At the r2SCAN+rVV10 level, MgSiF6 (R-3) shows a net moment of 0.0 μB/atom.

At the r2SCAN meta-GGA level, TiRh5Ir4 (R-3m) shows a net moment of 0.0 μB/atom.

At the r2SCAN+rVV10 level, Li3Ba2BiTe3 (Pmm2) shows a net moment of 0.0 μB/atom.

According to r2SCAN+rVV10, Li2Ca3N6 (P6_3/mcm) (remark: the magnetic order is undecided) has a net moment of 0.0 μB/atom.

At the r2SCAN meta-GGA level, Mn2ThSe4 (I422) shows a net moment of 0.0 μB/atom.

According to r2SCAN+rVV10, BaYCuSe3 (Cmcm) has a net moment of 0.0 μB/atom.

At the r2SCAN meta-GGA level, BaGa2GeSe6 (P1) shows a net moment of 0.0 μB/atom.

At the r2SCAN meta-GGA level, Pd7Be (R32) shows a net moment of 0.0 μB/atom.

At the r2SCAN+rVV10 level, In3IBr2 (Cmcm) shows a net moment of 0.0 μB/atom.

According to r2SCAN meta-GGA, BaCl2·2H2O (P2_1/c) has a net moment of 0.0 μB/atom.

According to r2SCAN+rVV10, Na2Cd3SnAs4 (Cm) has a net moment of 0.0 μB/atom.

At the r2SCAN+rVV10 level, SrIrPH (P-6m2) (remark: the magnetic order is undecided) shows a net moment of 0.0 μB/atom.

At the r2SCAN meta-GGA level, GeWN2S (P3m1) shows a net moment of 0.0 μB/atom.

At the r2SCAN+rVV10 level, PdNb2Te6 (C2/m) shows a net moment of 0.0 μB/atom.

At the r2SCAN+rVV10 level, layered perovskite Ca3Ti2O7 shows a net moment of 0.0 μB/atom.

At the r2SCAN meta-GGA level, CaHg3 (Pm-3m) shows a net moment of 0.0 μB/atom.

At the DFT (PBE) level, ThRuH3 (Pm-3m) shows a net moment of 0.0 μB/atom.

At the r2SCAN meta-GGA level, CaSb2O6 (P6_3/mcm) shows a net moment of 0.0 μB/atom.

According to r2SCAN meta-GGA, NaAlGe (P4/nmm) has a net moment of 0.0 μB/atom.

According to rev-vdW-DF2, GaTeI (Pna2_1) has a net moment of 0.0 μB/atom.

According to r2SCAN+rVV10, Tb2ZnSb4 (P-4m2) (remark: 4f moments left out) has a net moment of 0.0 μB/atom.

According to r2SCAN+D4, HgIBr (Cmc21) has a net moment of 0.0 μB/atom.

At the r2SCAN+rVV10 level, MgGa2Br8 (P-1) shows a net moment of 0.0 μB/atom.

According to r2SCAN meta-GGA, ZrNi3H4 (P-43m) has a net moment of 0.0 μB/atom.